DFT results

Calculations on the etch step (*Ge)SiH2(OH) + HF(g) → *GeH + SiH2F(OH)(g) (HF breaking the last Si-Ge back bond) on Ge(111) with a single hydrogen atom chemisorbed on each first-layer germanium atom (1.25 nm² cell) with rev-vdW-DF2//r2SCAN+rVV10 (remark: not checked against measurements) yield a ΔE<sub>ads</sub> prior to reaction (< 0 when bound) of -0.40 eV, a ΔE (separated reactants → separated products) of -1.00 eV, an energy change on forming the adsorbed products from the separated reactants of -1.16 eV and a desorption energy of the gas-phase product of 0.16 eV. With rev-vdW-DF2//r2SCAN+rVV10, we obtain for the reaction N2H4(g) + H* → N2H3* + H2(g) (exchange with a surface group; the molecule's H atom bonds to the surface group's H atom, and the rest of the molecule stays on the surface) at a surface Al atom on otherwise clean AlN(10-10) surface (1.23 nm² cell) (remark: not checked against measurements) a ΔE<sub>ads</sub> of the pre-reaction complex (negative when bound) of -2.68 eV, a ΔE<sub>rxn</sub> (separated reactants → separated products) of -0.93 eV, a pre-desorption reaction energy E<sub>rxn</sub> (vs. separated reactants) of -1.15 eV and a desorption energy of the gas-phase product of 0.22 eV.